Calculated properties

Within r2SCAN, Sr$_{8}$NiAu$_{2}$ intermetallic [C2/m] is found to have a ρλ along the worst axis of 52.0 ×10⁻¹⁶ Ω m² and a transport spin polarization of 15 %.

Within r2SCAN, Sc$_{2}$Co$_{5}$NiB$_{2}$ (scandium cobalt nickel boride) [P4/mbm] is found to have a ρλ along the worst axis of 29.4 ×10⁻¹⁶ Ω m² and a transport spin polarization of 33 %.

Within r2SCAN, Ca$_{2}$Ir$_{2}$InSn$_{3}$ intermetallic [Cm] is found to have a ρλ along the worst axis of 23.3 ×10⁻¹⁶ Ω m².

La$_{2}$Ni$_{2}$GeP [P$\bar{6}$m2] was studied in r2SCAN, where its ρλ along the worst axis equals 121 ×10⁻¹⁶ Ω m².